DFT results

Crystal, Symmetry, System, Theory, Remark, Defect formation energy at mid-gap [eV]
triclinic CuY3O6, #2, "Cu-site vanadium, in equilibrium with the competing phases the host would decompose into", r²SCAN with HSE06 band edges, further charges may be stable, 2.10